Computed values

With DFT (LDA), we obtain for an antiparallel bilayer of Sb2Te3 in AbCaB CbAcB stacking (stacking sequence read from the bottom up, capital letters denote anions) (remark: not checked against measurements) a valence-band maximum (VBM) vs. vacuum above the slab of -4.806 eV and a conduction band edge Ec relative to the vacuum level on the upper side of -4.430 eV. Calculations on PtSSe stacked AbC AcB on a PtS₂ layer, its S side down and Se side up (S-Pt-Se) (stacking notation starts at the bottom, capitals mark anions, common in-plane lattice imposed on the layers) with DFT (LDA) (remark: not checked against measurements) yield a valence-band maximum (VBM) vs. vacuum above the slab of -5.044 eV and a conduction band edge Ec relative to the vacuum level on the upper side of -4.367 eV. With DFT (r2SCAN), we obtain for a one-layer AlGaSSe₂ sheet isostructural with α-In₂Se₃, atomic layers Se-Al-S-Ga-Se counted from the bottom (polar form: fourfold metal down, structure: reversed, fourfold metal up, lattice of the polar form) (remark: not checked against measurements; the polar form is unstable) a valence-band maximum (VBM) vs. vacuum above the slab of -5.012 eV and a conduction band edge Ec relative to the vacuum level on the upper side of -3.247 eV. With rev-vdW-DF2 with spin-orbit coupling, we obtain for a 6L MoS₂ stack with AbA BcB CaC BcB AbA BcB stacking (stacking sequence read from the bottom up, capital letters denote anions) (remark: not checked against measurements) an Ev(Γ) vs. top-surface vacuum level of -5.492 eV, a layer 1 character of the valence-band maximum (bottom layer = 1) of 3 %, a layer 2 character of the valence-band maximum (bottom layer = 1) of 21 %, a layer 3 character of the valence-band maximum (bottom layer = 1) of 41 %, a layer 4 character of the valence-band maximum (bottom layer = 1) of 26 % and a layer 5 character of the valence-band maximum (bottom layer = 1) of 7 %. With r2SCAN+rVV10, we obtain for a bilayer of WSiGeN4 (N-Si-N-W-N-Ge-N from the bottom) on MoSi2N4 in AbBcBbA BaAcAaB stacking (stacking notation starts at the bottom, capitals mark anions, common in-plane lattice imposed on the layers) (remark: not checked against measurements) an Ev(Γ) vs. top-surface vacuum level of -5.684 eV, a layer 1 character of the valence-band maximum (bottom layer = 1) of 4 %, a layer 2 character of the valence-band maximum (bottom layer = 1) of 96 %, a conduction band minimum at K relative to the top vacuum level of -4.236 eV, a fraction of the CBM probability density in layer 1 from the bottom of 100 % and a fraction of the CBM probability density in layer 2 from the bottom of 0.00 %. Calculations on a single quintuple layer of GaInTe₃ in the α-In₂Se₃ type with Te-Ga-Te-In-Te atomic sheets from the bottom (polar form: fourfold metal down, structure: reversed, fourfold metal up, lattice of the polar form) with DFT (r2SCAN) (remark: not checked against measurements; the reversed form is unstable) yield a valence-band maximum (VBM) vs. vacuum above the slab of -4.837 eV and a conduction band edge Ec relative to the vacuum level on the upper side of -4.295 eV. With optB86b-vdW, we obtain for a bilayer of MoSiGeN4 (N-Si-N-Mo-N-Ge-N from the bottom) on MoSi2N4 in AbBcBbA BaAcAaB stacking (sites lettered from the bottom, anions in capitals, strained to a common lattice) (remark: not checked against measurements) a valence-band maximum (VBM) vs. vacuum above the slab of -5.974 eV and a conduction band edge Ec relative to the vacuum level on the upper side of -4.468 eV.